* Au4Mn2Li3 in No. 12: HSE06 calculated band-gap energy 0.00 eV